formula  space group  system  theory  result
(11$\bar{2}$0)-oriented In$_3$Ga$_2$P$_4$Sb surface  R3m, No. 160  6.2 Å film  PBEsol+D3  theoretical energy gap 0.47 eV
BiIn2GaS6  P21/m  -  PBEsol  cell volume per atom 23.1 Å³ per atom
MnRu$_2$As  Fm$\bar{3}$m, No. 225  -  PET-OMat-S (machine-learned potential)  Voigt–Reuss–Hill shear modulus 75.44 GPa; Young's modulus E in the Hill approximation 200.4 GPa; second-order elastic constant C$_{11}$ 286.1 GPa; second-order elastic constant C$_{12}$ 148.9 GPa; second-order elastic constant C$_{44}$ 80.36 GPa; Poisson's ratio (Voigt–Reuss–Hill average) 0.328
NbO  Pm$\bar{3}$m, No. 221  Ga$_{\mathrm{Nb}}$, 1 in 12  r2SCAN  lattice constant a 4.220 angstrom; doped-site bond distance d$_{avg}$, averaged over the 4 nearest neighbours 2.209 angstrom; ΔV$_{atom}$/V$_{atom}$ 0.205 %